With DFT-r2SCAN, we obtain for MnGaO3 [P-1] a volume per atom of 10.0 Å^3/atom.
Calculations on LiMg2Ni3 [P63/mmc] with a learned potential, on a structure that the potential relaxed and DFT didn't yield a MLIP-relaxed volume (no DFT relaxation) of 13.43 Å^3/atom, a MLIP formation energy (MLIP-relaxed structure, no DFT relaxation) of -0.115 eV/atom and a ΔE_MLIP vs. competing phases (MLIP-relaxed, not DFT-relaxed) of 32 meV/atom.
With DFT-HSE06, we obtain for TbCuTeS [P21/c] a crystal density of 7.30 g/cm3 and an energy relative to competing phases of 29 meV/atom.
Calculations on ZrIr [P21/m, #11] with DFT-r2SCAN yield a ΔHf of -0.94 eV/atom.
With DFT-r2SCAN, we obtain for Y4RhPd15 [P4/mmm, #123] a ΔHf of -0.67 eV/atom.
With DFT-r2SCAN, we obtain for KLiC2 [Pmmn, #59] a volume per atom of 16.6 Å^3/atom.
With r2SCAN+rVV10, we obtain for the (110) surface of SrThSbS [P4/nmm] a surface formation energy of 0.69 J m⁻².
Calculations on LuScAl [P4mm, #99] with DFT-r2SCAN yield a ΔHf of -0.29 eV/atom.
In the lab, GeO2 (amorphous) shows an optical gap of 5.63 eV. Calculations on germanium dioxide (GeO2) [Pbca, #61] with G0W0 with spin-orbit coupling yield a calculated bandgap of 4.94 eV.
Calculations on the (0001) surface of Ni8Cr2O11 [P-3] with r2SCAN+U yield a surface formation energy of 1.46 J m⁻².
Calculations on the ScFePd2 (100) surface [I4/mmm, #139] with DFT-r2SCAN yield a surface formation energy of 1.38 J m⁻².
Calculations on half-Heusler ScAuSn [F-43m, #216] with r2SCANh yield a calculated Eg^dir of 1.82 eV, a calculated Eg (with SOC) of 0.39 eV, a crystal density of 8.93 g/cm3 and an energy relative to competing phases of -186 meV/atom.
With r2SCAN+rVV10, we obtain for Ba2CaMoO6 [I4/m, #87] an average electron effective mass of 0.97 m_e.
Calculations on La4Sc4PS10Cl [P1, #1] with DFT-r2SCAN yield a ΔHf of -2.31 eV/atom.
With DFT-r2SCAN, we obtain for the (30-31) surface of Y2AgSi3 [P6/mmm] an electron work function of 3.62 eV.
With DFT-r2SCAN, we obtain for Cu2NiAlS4 [P-42m, #111] a modulus of rigidity (G) of 31 GPa and a tensile modulus of 82 GPa.
Calculations on Ca2Cu9Ti8Ru4O36 [Immm, #71] with DFT-r2SCAN (remark: the magnetic order is undecided) yield a total magnetic moment per atom of 0.12 μ_B/atom.
Calculations on the (100) surface of ScZr7C8 [Fm-3m] with DFT-r2SCAN yield a surface formation energy of 1.71 J m⁻².
Calculations on CsGaSiSe4 [I-4, #82] with r2SCAN+rVV10 yield a volume per atom of 30.8 Å^3/atom.
With DFT-r2SCAN, we obtain for the Nb5WOs2 (111) surface [P-4m2, #115] a surface formation energy of 3.05 J m⁻².
Calculations on Ag5IF4 [C2/m, #12] with DFT-r2SCAN yield a calculated bandgap of 0.45 eV.
With DFT-HSE06, we obtain for Ca4SiTe2 [I-42d, #122] a calculated bandgap of 1.61 eV.
Calculations on InSCl [F-43m, #216] with r2SCAN+rVV10 yield a donor level depth EC − ED (hydrogenic model) of 66.4 meV, an aB* of a hydrogen-like donor of 12.2 angstrom and a static relative permittivity εr screening a point charge of 9.1.
Calculations on Bi2Sc2In2S9 [P21/m, #11] with DFT-HSE06 yield a calculated Eg^dir of 2.63 eV and a calculated Eg (with SOC) of 2.12 eV.